Simulation summary

| Compound | Space group | System | Method | Remark | Result |
|---|---|---|---|---|---|
| CsCuS | P63/mmc | - | GGA-PBEsol | without LO-TO splitting | highest zone-center phonon frequency 252 cm⁻¹ |
| trigonal Al1 Se3 Sn1 | P-31m | fixed InSnSe3 cell | DFT-LDA | - | lowest optical phonon at the zone centre (negative if imaginary) 44.26 cm⁻¹ |
| monoclinic In1 N4 Sc2 Y1 | P2/m | - | GGA-PBEsol | - | mean electron effective mass 0.27 electron masses |
| tetragonal Ge1 Ta1 Y1 | P4/nmm | - | HSE | - | formation energy -0.7 eV per atom |
| SrYAl4 | F-43m | -0.5% biaxial strain in the (110) plane | PET-OMAD-S (machine-learned potential) | - | volume 21 Å³ per atom |
| tetragonal Pd1 Zn1 Zr4 | P4/mmm | - | GGA-PBEsol | - | lowest optical phonon at the zone centre (negative if imaginary) 87.24 cm⁻¹ |
| rhombohedral Fr1 I2 K1 | R-3m | - | HSE | - | lowest optical phonon at the zone centre (negative if imaginary) 42.51 cm⁻¹ |
| trigonal K1 Rh1 S2 | P-3m1 | - | HSE | - | formation energy -1.0 eV per atom |
| rhombohedral Hf1 La2 Mg1 O6 | R-3 | - | WC | - | mean electron effective mass 2.36 electron masses |
| cubic Al1 Fe1 Mn1 W1 | F-43m | +2% (001) biaxial strain | SevenNet-0 (machine-learned potential) | - | energy relative to the unstrained cell 6.013 meV/atom; mean in-plane stress, positive in tension 4.066 GPa |
| wurtzite AlP | - | at 1.5 GPa | PET-MAD-S 1.6 (machine-learned potential) | - | volume 20 Å³ per atom |
| rhombohedral C5 N4 | R3c | - | MACE-MPA-0+D3(BJ) (machine-learned potential) | - | lowest optical phonon at the zone centre (negative if imaginary) 54.35 cm⁻¹ |